Simulation summary

- Cu(111) on In2O3(11−20) (corundum structure): r2SCAN+rVV10 (remark: this method failed a lab check: a work of adhesion's change between two substrates) work of separation W_sep 1.53 J m-2, work of adhesion (limited to the metal's work of cohesion) 1.53 J m-2, wetting angle 100 °
- cubic SrTiO3(100) on rhombohedral CdCl2(0001): r2SCAN+rVV10 work of separation W_sep 0.28 J m-2, shortest nearest-neighbour distance across the interface 3.19 Å, interface dipole -0.44 eV